SiCl on the Si-terminated (111) surface of CoSi2 precovered with 10.8 O/nm² (1.12 nm² cell) was studied in r2SCAN+rVV10//rev-vdW-DF2 (remark: the same calculation in rev-vdW-DF2 missed its lab check on clean surfaces; the surface itself rearranges; the layer rearranges into a lower form than its reference; an adsorbed state may be short-lived; the layer has a lower arrangement that the search missed; may include a further rebuilding of the surface), where its ΔE_form with SiH4, HCl and H2 gases as the energy reference equals -1.30 eV and its adsorption energy penalty vs. the clean surface (positive = weaker binding) equals 0.49 eV.
the reaction 1/2 [RuCl2(CO)3]2(g) + HCHO(g) → Ru(s) + 4 CO(g) + 2 HCl(g) was studied in RPBE//rev-vdW-DF2 (remark: this method missed its lab check, putting depositions too far uphill), where its electronic energy change of the reaction, ΔE equals 2.99 eV, its free energy change of the reaction at 200 °C, 1 bar of each gas equals -0.46 eV, its free energy change of the reaction at 300 °C, 1 bar of each gas equals -1.10 eV and its free energy change of the reaction at 400 °C, 1 bar of each gas equals -1.74 eV.
IrCl3* + Si* -> IrCl2* + SiCl* on Ir (111) was studied in harmonic transition-state theory on r2SCAN+rVV10//rev-vdW-DF2 (remark: the same calculation in rev-vdW-DF2 missed its lab check on barriers; a bond is so stretched that an adsorbate may be little more than its pieces; the barrier may be too low, as DFT didn't follow the whole path), where its log10(k_rev/s⁻¹) at 300 °C, per site at unit coverages equals 3.5.
Within harmonic transition-state theory on optB88-vdW//rev-vdW-DF2, the reaction CH2CH* → CH2* + CH* on Si-terminated hexagonal MoSi2(10-11) (remark: the same calculation in rev-vdW-DF2 missed its lab check on barriers) is found to have a log10(k_1/s⁻¹), forward step, T = 200 °C of 2.8, a log10(k_1/s⁻¹), forward step, T = 300 °C of 4.6, a log10(k_1/s⁻¹), forward step, T = 400 °C of 5.9 and a log10(k_rev/s⁻¹) at 300 °C, per site at unit coverages of 3.3.
Within r2SCAN with HSE06 band edges, substitutional Cd in diamond (C) (in the growth that favours it most, with chemical potentials relative to the elements of 0 eV for Cd and 0.12 eV for C) (remark: not converged with the cell's size; not checked against measurements) is found to have a defect formation energy of the +2 charge state for E_F at the valence band edge of 13.92 eV, a defect formation energy of the +1 charge state for E_F at the valence band edge of 14.05 eV, a defect formation energy of the 0 charge state for E_F at the valence band edge of 15.84 eV, a defect formation energy of the -1 charge state for E_F at the valence band edge of 18.54 eV, a defect formation energy of the -2 charge state for E_F at the valence band edge of 22.23 eV and a defect formation enthalpy with the Fermi energy at midgap of 15.84 eV.
Within transition-state theory on rev-vdW-DF2//r2SCAN+rVV10, the reaction AlMe3 → AlMe2* + Me* (AlMe3 = trimethylaluminium) at a full inhibitor layer of acetic acid (bound by AcOH + OH* → C2H3O2* + H2O; 5.4 per nm²), less one molecule per cell, on amorphous Al2O3 with 7.2×10¹⁴ OH/cm² (1.11 nm² cell, gas at 10 Pa) (remark: not checked against measurements; from a constrained structure, not a true saddle; one patch of a glass that a learned potential made; the reference layer relaxed to a lower form; the slab has a lower form; with estimated vibrations) is found to have a log10 k_fwd (k_fwd in s⁻¹, adsorbed reactant) at 250 °C of -10.4.
gaseous GaH2(NMe3) (name: dihydrido(trimethylamine)gallium) was studied in ωB97X-D3(BJ), where its distance between the central Ga atom and a coordinating H atom equals 1.598 Å, its Ga–N distance equals 2.156 Å, its ∠H–Ga–H equals 119 deg and its hydrogen–gallium–nitrogen angle equals 97 deg.
Dicarbonyl(cyclopentadienyl)(ethyl)ruthenium adsorbed on a full inhibitor layer of acetic acid (bound by AcOH + NH2* → C2H3O2* + NH3; 4.3 per nm²), less one molecule per cell, on amorphous Si3N4 film surface with NH2 and NH site densities of 4.3 and 4.3 nm⁻², respectively (1.16 nm² cell) was studied in rev-vdW-DF2//r2SCAN+rVV10 (remark: not checked against measurements; one patch of a glass that a learned potential made; the slab has a lower form), where its molecular adsorption energy (negative if bound) equals -0.72 eV.